DFT results

formula; space group; functional; magnetic moment [μ_B/atom]
Sr2LuSbO6; C2/m; r2SCAN meta-GGA; 0.00
Gd2O2Se (gadolinium oxyselenide); P-3m1; r2SCAN meta-GGA; 0.00
lutetium indium selenide LuInSe2; R-3m; r2SCAN+rVV10; 0.00
potassium iridium phosphide KIr2P2; I4/mmm; r2SCAN+rVV10; 0.00
LiSbClF5; P1; r2SCAN+rVV10; 0.00
copper scandium selenide CuScSe2; P3m1; HSE06+D3; 0.00
Ni6InTe2; Cmcm; r2SCAN+rVV10; 0.00
ScOI; R-3m; r2SCAN+rVV10; 0.00
TlBi; Pm-3m; HSE06 hybrid DFT; 0.00
BaGa; Cmcm; GGA-PBE; 0.00
ScCu2Al intermetallic; Fm-3m; GGA-PBE; 0.00
Rh2GeBi; P21/c; r2SCAN meta-GGA; 0.00
tetragonal strontium nickel tungstate; -; r2SCAN+U; 0.00
NaLi2Au2 intermetallic; P4/mbm; r2SCAN meta-GGA; 0.00
TlZn25PS25; R3; r2SCAN meta-GGA; 0.00
C15 SrPd2; -; r2SCAN meta-GGA; 0.00
ThTeO4; Pca21; r2SCAN+rVV10; 0.00
copper tantalum fluoride CuTaF6; P312; r2SCAN meta-GGA; 0.00
Ba3Mg2 intermetallic; P4/mbm; GGA-PBEsol; 0.00
TlIF6; R-3; vdW-DF-cx; 0.00
Pd5Pb4 intermetallic; P-3m1; r2SCAN+rVV10; 0.00
Pb2(SO3)(SO4); Pm; r2SCAN meta-GGA; 0.00
zinc aluminum arsenide ZnAl8As9; Imm2; r2SCAN meta-GGA; 0.00
CdSbBO5; C2/c; r2SCAN meta-GGA; 0.00
B2 lanthanum monotelluride; -; GGA-PBE; 0.24
rock-salt sodium hydride; -; r2SCAN meta-GGA; 0.00
YNiAl intermetallic; P-62m; r2SCAN meta-GGA; 0.00
Y3H5Se; P4/nmm; r2SCAN+rVV10; 0.00
platinum bismuth antimonide Pt2BiSb; P-6m2; r2SCAN meta-GGA; 0.00
Lu2Co; I4/mcm; r2SCAN meta-GGA; 0.00
lithium lanthanum telluride LiLaTe2; R-3m; r2SCAN+rVV10; 0.00
CsAu(IO3)4; C2; r2SCAN meta-GGA; 0.00